DFT results

DFT-r2SCAN predicts that InSr2SbO6 (#12) has a slope of Eg versus pressure of 67.2 meV/GPa, a calculated dE_g/d ln V of -10.3 eV, a calculated change in the smallest direct energy gap per unit volumetric strain of -10.2 eV and a bulk modulus of elasticity of 153 GPa.
r2SCAN+rVV10 gives C10H7BrN2O2 (#2) a slope of Eg versus pressure of -69.5 meV/GPa, a calculated dE_g/d ln V of 0.78 eV, a calculated change in the smallest direct energy gap per unit volumetric strain of 0.63 eV and a bulk modulus of elasticity of 11.2 GPa.
r2SCAN+U predicts that Mn2V3SbP6O24 (#1) has a slope of Eg versus pressure of 1.3 meV/GPa, a calculated dE_g/d ln V of -0.18 eV, a calculated change in the smallest direct energy gap per unit volumetric strain of -0.16 eV, a d(log moment)/d(log volume) of 0.10 and a bulk modulus of elasticity of 140 GPa.
r2SCAN+U gives vanadium molybdenum oxide (VMoO2) (#7) a slope of Eg versus pressure of -13.8 meV/GPa, a calculated dE_g/d ln V of 1.98 eV, a calculated change in the smallest direct energy gap per unit volumetric strain of 2.42 eV, a d(log moment)/d(log volume) of 0.61 and a bulk modulus of elasticity of 144 GPa.
DFT-r2SCAN gives lead fluorapatite (Pb5P3O12F) a slope of Eg versus pressure of 10.2 meV/GPa, a calculated dE_g/d ln V of -0.75 eV, a calculated change in the smallest direct energy gap per unit volumetric strain of -1.80 eV and a bulk modulus of elasticity of 73.4 GPa.
DFT-r2SCAN gives Sr2InRhO5 (Cmc21) a slope of Eg versus pressure of -4.9 meV/GPa, a calculated dE_g/d ln V of 0.40 eV and a bulk modulus of elasticity of 82.6 GPa.
DFT-r2SCAN gives barium gallium titanium oxide (Ba3Ga2TiO8) (#164) a slope of Eg versus pressure of 32.0 meV/GPa, a calculated dE_g/d ln V of -3.63 eV and a bulk modulus of elasticity of 113 GPa.
r2SCAN+rVV10 gives SrB2F8 (#164) a slope of Eg versus pressure of 111 meV/GPa, a calculated dE_g/d ln V of -2.87 eV, a calculated change in the smallest direct energy gap per unit volumetric strain of -4.01 eV and a bulk modulus of elasticity of 25.8 GPa.
r2SCAN+rVV10 predicts that C8H13Br2NO4 (#4) has a slope of Eg versus pressure of -119 meV/GPa, a calculated dE_g/d ln V of 1.38 eV, a calculated change in the smallest direct energy gap per unit volumetric strain of 1.35 eV and a bulk modulus of elasticity of 11.6 GPa.
DFT-r2SCAN predicts that yttrium magnesium titanium sulfide (YMgTiS4) (#74) has a slope of Eg versus pressure of -37.0 meV/GPa, a calculated dE_g/d ln V of 2.65 eV, a calculated change in the smallest direct energy gap per unit volumetric strain of 1.64 eV, a d(log moment)/d(log volume) of 0.55 and a bulk modulus of elasticity of 71.5 GPa.
DFT-r2SCAN gives calcium iron nitride (Ca2FeN2) (#12) a slope of Eg versus pressure of -21.7 meV/GPa, a calculated dE_g/d ln V of 1.67 eV, a calculated change in the smallest direct energy gap per unit volumetric strain of 1.00 eV, a d(log moment)/d(log volume) of 0.40 and a bulk modulus of elasticity of 77.3 GPa.
DFT-r2SCAN gives magnesium gold fluoride (MgAuF6) (#148) a slope of Eg versus pressure of -10.1 meV/GPa, a calculated dE_g/d ln V of 0.32 eV, a calculated change in the smallest direct energy gap per unit volumetric strain of 0.84 eV, a d(log moment)/d(log volume) of 0.00 and a bulk modulus of elasticity of 31.7 GPa.